Calculated properties

Q: What does PBEsol+DMFT at 600 K with a fixed double counting, paramagnetic give for cubic CrFeAl2 (Fm-3m) (double counting: fixed, kelvin: 600)?
A: The paramagnet's gap by DMFT is 0.0 eV, the lasting local moment by DMFT is 2.9 μB and the instantaneous local moment by DMFT is 3.23 μB.